Computed values

manganese nitride (MnN) (space group No. 139), biaxially strained by +2% in the (100) plane by HSE => total magnetic moment per atom 0.00 μB/atom
Co2Rh3Pt2 (space group C2/m) by PET-OMat-S (machine-learned potential) (remark: without LO-TO splitting) => ω_max(Γ) 216 cm⁻¹
C4H12CuN2O4 (space group No. 14), at 0.5 GPa by r²SCAN => orientationally averaged effective hole mass (harmonic average) 4.859 m₀, largest atomic spin magnetic moment 0.621 μ_B
PrSCl (space group P4/nmm), +3.6% shear strain between [110] and [001] by HSE => largest atomic spin magnetic moment 1.906 μ_B
ordered W0.75Mo0.25O3 (space group No. 107), biaxially strained by +2% in the (110) plane by HSE => computed energy band gap 1.44 eV
sodium lithium chromium oxide (NaLiCrO4) (space group No. 82) by evGW0@r2SCAN => computed direct gap Eg,dir 7.025 eV
Ga3Al3S6TeSe2 (space group No. 8), biaxially strained by +3% in the (001) plane by DFT-LDA => effective mass of electrons 0.23 m₀
actinium oxide (Ac2O3) (space group No. 164), biaxially strained by -3% in the (0001) plane by HSE06+BSE => binding energy of the lowest zero-momentum exciton 0.491 eV, refractive index at λ = 589 nm from the Bethe–Salpeter equation 2.183
ordered Ba0.25Sr0.75Se0.25Te0.75 (space group No. 38) by GGA-PBEsol => atomic volume 35.9 Å^3/atom
manganese phosphide (Mn4P3) (space group No. 12), at 12 GPa by GGA-PBEsol => atomic volume 10.7 Å^3/atom
Nb-Ru-Co-Ga compound NbRuCoGa (space group No. 216), keeping the NbRuCoAl lattice by LAK => total magnetic moment per atom 0.25 μB/atom
zirconium tungsten aluminum carbide (ZrW2AlC4) (space group No. 12) by LAK => computed energy band gap 0.00 eV
ScBaSiF (space group No. 129) by SevenNet-0 (machine-learned potential) => formation energy from the elements -1.71 eV atom⁻¹
TiVHf2S8 (space group P-3m1) by PBEsol+SOC => computed energy band gap 0.00 eV
cesium strontium bismuth bromide (CsSrBiBr6) (space group No. 163), keeping the CsCaBiBr6 lattice by DD-RSH-CAM => computed direct gap Eg,dir 6.035 eV
Fe (space group No. 225) by DFT-LDA => DOS within ~0.2 eV of EF 1.614 states/eV per atom, Fermi-surface average of vF 3.788 10⁵ m/s, spin polarization P close to the Fermi level -5.90 %